Computed values

Formula	Space group	Functional	Result
AgAu5Sb6	C2/m	r²SCAN	elastic constant (C11) 110 GPa; elastic constant (C12) 62.7 GPa; elastic constant (C13) 77.9 GPa; elastic constant (C22) 116 GPa; elastic constant (C23) 80.0 GPa; elastic constant (C33) 96.7 GPa
monoclinic KLi<sub>2</sub>PaBr<sub>8</sub>	C2/m, no. 12	r²SCAN+rVV10	distance to the next valence band 0.38 eV
RbNaBiF6	P-31c	r²SCAN	field gradient Vzz (Rb) -1.25 ×10²¹ V/m²; field gradient's asymmetry (Rb) 0.00; quadrupole coupling size (Rb) 4.05 MHz; highest NQR line (Rb) 2.02 MHz; field gradient Vzz (Na) 0.36 ×10²¹ V/m²; field gradient's asymmetry (Na) 0.00
cubic AgBi<sub>5</sub>Te<sub>8</sub>	F-43m, no. 216	r²SCAN+rVV10	gap slope with pressure -14.0 meV/GPa; calculated gap slope with log volume 0.59 eV; calculated least direct gap slope with log volume 0.27 eV; hydrostatic bulk modulus 42.4 GPa